Computed values

Ba2SiH4 (space group Imm2, orthorhombic) | r2SCAN+rVV10 | volume: 18.9 Å³/atom
KH11C6O2 (space group P-1, triclinic) | HSE06+D3 | volume: 9.6 Å³/atom
Ni2GeAs2TeO12 (space group P312, trigonal) | HSE06 | volume: 10.7 Å³/atom
CaPbCu6Al8O24 (space group Pm-3) | r2SCAN | volume: 9.0 Å³/atom